DFT results

- rhombohedral ZnHgTi2O6 (#146): r²SCAN (remark: doubtful: the cell and its end members may not have kept one structure) ΔE_mix vs. R-3 ZnTiO3 and R-3 HgTiO3 17.08 meV per atom